Simulation summary

Q: What does SevenNet-0+D3(BJ) (machine-learned potential) give for a (110)-oriented chalcopyrite CuGaSe2 surface (d_slab = 7.9 Å)?
A: The surface energy is 0.58 J/m2.